Simulation summary

SrMo4O12 [Im-3m] | r2SCAN+U | states at the Fermi level per eV per atom of its element (Sr 4d): 0.011 | states at the Fermi level per eV per atom of its element (Mo 4d): 0.55 | states at the Fermi level per eV per atom of its element (O 2p): 0.053